First-principles data

According to B3LYP-D4/C-PCM, the third intermediate in the aqueous cleavage of the Si-N bond of Si(NH2)2(OH)-N(SiH3)2 (a cluster model of silicon nitride) by H2PO4⁻ (3 further explicit waters, etchant at 1 mol/L, associative path; at this point: adduct) has a Si–N distance to the leaving group of 2.093 Å.
At the RPBE on r²SCAN geometries level, one impact of a neutral 25 eV Ar atom on β-Si3N4(0001) carrying 6.0 nm⁻² NH2 and 6.0 nm⁻² NH, NH2-to-Cl exchanged at 6.0 nm⁻² (θ = 0°, impact point 0.1 Å from the uppermost Si atom, impact parameter 1.00 Å to an Cl at +1.7 Å and 0.10 Å to an Si at −0.1 Å relative to the top, Ts = 0 K, at the instant of maximum projectile force) (remark: not checked against measurements; one trajectory, not a mean) shows a potential energy relative to the slab at rest and the projectile at infinity of 9.36 eV.
At the ωB97M-V//ωB97X-D3(BJ) level, the gas-phase dissociation Co(CO)(NO)(PMe3)⁺ → Co(CO)(NO) + PMe3⁺ (remark: not checked against measurements; spin-contaminated) shows an energy change on dissociation at 0 K of 3.01 eV.
At the r²SCAN with semicore states level, an O atom (bonded to 2 In and 1 Ga at 1.91 to 2.05 Å) in amorphous ternary oxide containing indium and gallium in a mole ratio of 1 to 2 (non-defective cell, melt-quench realization 3) (remark: such values missed their lab check; a learned potential made the glass) shows an electric quadrupole coupling constant C_Q of the O-17 nucleus of 5.21 MHz.
According to transition-state theory on rev-vdW-DF2//r²SCAN+rVV10, the reaction O-As(NMe2)2* + H2O → O-As(NMe2)(OH)* + HNMe2 (co-reactant's ligand exchange; following O-H* + As(NMe2)3 → O-As(NMe2)2* + HNMe2; the grafted As is bonded to one O of the surface) on α-cristobalite SiO2(101) surface with 4.9 single silanol groups/nm² (cell area 1.63 nm²) (remark: r2SCAN+rVV10 missed its lab check on barriers) has a log10 of the number of barrier crossings per second per free site from the gas at 1 Torr and 100 °C of -2.2, a log10 of the number of barrier crossings per second per free site from the gas at 1 Torr and 200 °C of -1.3, a log10 of the number of barrier crossings per second per free site from the gas at 1 Torr and 300 °C of -0.7, a log10 of the number of barrier crossings per second per free site from the gas at 1 Torr and 400 °C of -0.3, a log10 of the rate constant (s⁻¹) for reaction from the adsorbed state at 100 °C of -0.7 and a log10 of the rate constant (s⁻¹) for reaction from the adsorbed state at 200 °C of 2.1.
At the PBEsol on HSE06 geometries level, an N dangling bond (backed by two Si) with Se in place of the N (charge 0; 4.2 Å into the amorphous Si3N4 from the interface; nearest its centre are Se at 0.0 Å, Si at 2.1 Å and Si at 2.2 Å) in a stack of SiO2/Si3N4 stack (remark: atoms' shifts narrowly missed their lab check; one small model of the interface) shows a defect-induced initial-state Si 2p core-level shift for one atom 2.1 Å from the defect center of -0.11 eV, a defect-induced initial-state Si 2p core-level shift for one atom 2.2 Å from the defect center of 0.33 eV, a defect-induced initial-state N 1s core-level shift for one atom 2.7 Å from the defect center of -0.27 eV, a defect-induced initial-state N 1s core-level shift for one atom 2.8 Å from the defect center of -0.12 eV, a defect-induced initial-state N 1s binding-energy shift for one atom 3.0 Å from the defect center (lower-valued of 2 site types at that distance) of -0.17 eV and an initial-state N 1s core-electron binding energy shift (ΔCEBE) induced by the defect on one atom lying 3.0 Å from its centre, the higher in value of 2 classes at that radius of 0.13 eV.
According to r2SCAN meta-GGA, Tm-doped antipolar orthorhombic Pbca HfO2 with 12.5% Tm on the cation sites and 3.12% charge-compensating O vacancies on the O sites (0 GPa, Hf28Tm4O62 quasirandom supercell, single configuration) (remark: not checked against measurements) has a shortest cell edge in the pseudocubic setting of 5.049 Å, a pseudocubic lattice parameter bpc, with apc ≤ bpc ≤ cpc of 5.117 Å and a longest edge of the pseudocubic cell of 5.249 Å.
According to r²SCAN+rVV10, IPA adsorbed on bare Al(111) (coverage 0.91 × 10¹⁴ cm⁻², molecular state) has a shortest bond from adsorbate O to surface Al of 2.00 Å and a maximum adsorption-induced C–O bond length change of 0.039 Å.
According to r2SCAN meta-GGA, an O atom (bonded to 2 In and 2 Ga; 3.31 Å from the defect) at an O vacancy with one H 6.8 Å away (charge +1; as H on metal; the missing O was bonded to 2 In, 1 Ga and 1 Zn; the metals nearest to the vacant site are Zn at 1.9 Å, In at 1.9 Å, Ga at 2.3 Å, In at 2.5 Å and In at 3.4 Å) in amorphous mixed oxide of indium, gallium and zinc in the atomic proportions 3:2:1 (remark: such values missed their lab check; a learned potential made the glass; includes a lasting rearrangement of the glass) has an electric quadrupole coupling constant C_Q of the O-17 nucleus of 2.95 MHz and an asymmetry parameter η of the electric field gradient tensor of 0.64.
At the HSE06 on r²SCAN geometries level, an O atom (bonded to 2 Ga; 3.94 Å from the defect) at interstitial H (charge +1; as a hydroxyl; nearest metals Zn at 2.3 Å, Zn at 2.4 Å, Ga at 2.4 Å, Ga at 2.5 Å and In at 3.0 Å) in amorphous mixed oxide of indium, gallium and zinc in the atomic proportions 2:3:1 (remark: such values missed their lab check; a learned potential made the glass) shows an electric quadrupole coupling constant C_Q of the O-17 nucleus of -4.81 MHz.
According to HSE06 hybrid DFT, a Ge vacancy near the GeO2/Ge(001) interface (Ge side of interface 2, depth 8.4 Å, site with 4 Ge neighbors, EF = E_VBM of Ge, Ge reference) (remark: one site in one model; not converged with the cell's size; not checked against measurements) has a defect formation energy in charge state +1 of 3.48 eV, a defect formation energy in charge state -1 of 3.17 eV, a defect formation energy in charge state -2 of 3.35 eV and a defect formation energy in charge state -3 of 3.98 eV.
According to RPBE//rev-vdW-DF2, the reaction AlH3(N(CH3)3)* → AlH2(N(CH3)3)* + H* on Al/Ir-terminated IrAl(110) precovered with 2.9 CH2CHCH2 per nm² (supercell area of 1.02 nm²) (remark: only an estimate, as no saddle converged) has an energy of the activated complex relative to the reactant in the gas phase of -1.09 eV and a transition-state destabilization relative to the clean surface, both energies referenced to the gas (positive = less stable) of 1.51 eV.
According to PBEsol ΔSCF on r²SCAN+rVV10 geometries, an O atom (bonded to Mo, and to Si of the surface) of intact adsorbed MoOCl4 on Si(100)-(2×1):H with H–Si–Si–H dimers (θ = 0.85 nm⁻²) (remark: its lab check passed, but had no case like this; partly dissociated, with a bond stretched by over 18%; at best metastable, as a reacted form is lower; a bond of the surface opens) has a binding energy Eb of the oxygen 1s level with respect to the vacuum level of the surface without adsorbates (calibrated to one measured line) of 535.77 eV.
At the TASK level, an As vacancy near the interface of Al0.25Ga0.75As strained in-plane to the GaAs(001) lattice (9.2 Å from the interface 1 plane, in GaAs, coordinated to 4 Ga) (remark: one site in one model; the defect moves or rebonds away from this site; not converged with the cell's size; the same calculation in HSE06 missed its lab check) shows a U_eff = E(q+1) + E(q−1) − 2E(q) at q = -1 of 0.42 eV and a U_eff = E(q+1) + E(q−1) − 2E(q) at q = -2 of -0.42 eV.
At the HSE06 hybrid DFT level, a Sc-for-Pb substitution (Sc_Pb) in macedonite (PTO) shows a d_min(Sc–O), q = +1 of 2.07 Å, a displacement of Sc from the lattice site in charge state +1 of 0.49 Å, a d_min(Sc–O), q = 0 of 2.08 Å and a displacement of Sc from the lattice site in charge state 0 of 0.49 Å.
According to r2SCAN meta-GGA, a Ga atom (with a share of the trapped electrons; neighbours O at 1.93, 1.96, 1.98 and 1.98 Å; nearest metal Ga at 2.53 Å; 1.55 Å from the defect) at an O vacancy (charge 0; the missing O was bonded to 3 Ga; nearest metals Ga at 1.4 Å, Ga at 1.5 Å, Ga at 2.3 Å, Ga at 3.3 Å and Ga at 3.3 Å) in amorphous Ga2O3 (remark: such values missed their lab check; a learned potential made the glass) has a ⁷¹Ga QCC (C_Q) of 7.0 MHz and an asymmetry parameter η of the electric field gradient tensor of 0.37.